Calculated properties

## silicon oxycarbide (amorphous, 9 at% C, 0 at% H, model formula Si42C10O64), reaction Si-C + H2 → Si-H + H-C of one molecule with one Si-C bond, at one 1.98 Å bond picked for a low transition state and for a low product, with the attacked Si bonded to 3 O and 1 C, and the leaving C to 4 Si at angles of 108°, 108° and 120° to the bond
transition-state theory on r2SCAN+rVV10 results
remark: not checked against measurements; the glass is a bond-switching model; other bonds change too; may be several orders of magnitude too high; no tunnelling or back reaction
base-10 logarithm of the unimolecular rate constant in s⁻¹ for reaction of the pre-reactive complex at 25 °C: -22.6
log₁₀ of the pseudo-first-order rate constant per bond in s⁻¹, in equilibrium with gas at 1 bar and 25 °C: -24.7

## one Pb adatom on a free-standing one-layer h-BN sheet with a single B vacancy whose 3 rim atoms are O in place of the host atoms
rev-vdW-DF2 on r2SCAN+rVV10 geometries results
remark: not checked against measurements; assumes that the spin changes freely
out-of-plane migration barrier through the layer from the landing site: 5.57 eV

## Al7InN8 (space group Cm, monoclinic), Al-site La (La_Al), atomically ordered alloy, substitution at the 2a Wyckoff site, 4 neighbouring N atoms, average site–N distance 1.91 Å
DFT-HSE06 results
minimum La–N interatomic distance in charge state +1: 2.27 Å
La displacement from the ideal lattice site, charge state +1: 0.11 Å
minimum La–N interatomic distance in charge state 0: 2.27 Å
La displacement from the ideal lattice site, charge state 0: 0.05 Å

## 4H-SiC (space group P63mc), B on Si's site next to F on C's site, 4H polytype, charge +2, on the Si site with 4 C at 1.88 to 1.89 Å and the C site with 4 Si at 1.88 to 1.90 Å, atom: C with 1 B at 1.63 Å and 3 Si at 1.91 to 1.92 Å, 1.6 Å from the defect
PBEsol ΔSCF on r2SCAN geometries results
remark: such values missed their lab check
C 1s BE shift referenced to the same crystallographic site in the pristine host: 0.84 eV
C 1s core-level shift with respect to the site-averaged pristine bulk value: 0.81 eV